Computed values

According to r²SCAN+D3(BJ), BiRhI6 (space group #5) (-1.5% uniaxial deformation along [100]) has an a-axis length of 7.198 angstrom, a unit-cell edge length b of 12.72 angstrom, a c-axis length of 7.127 angstrom, a crystallographic density Dx of 5.783 g/cm³, a mean nearest-neighbor separation of 2.742 angstrom and a shortest center-to-vertex distance in the I coordination polyhedron of 2.690 angstrom.

According to r2SCAN, Sn5PbSiO8 (space group #44) has an average electronic part of the relative permittivity of 5.022 and a mean long-wavelength refractive index of 2.241.

According to AM05, Mo2IrZn (space group #123) (remark: doubtful: it includes the strain energy of another functional's geometry) has an E_form of 0.04 eV per atom.

At the SevenNet-0 (machine-learned potential) level, LuTaS4 (space group #15) shows an incompressibility of 56 GPa.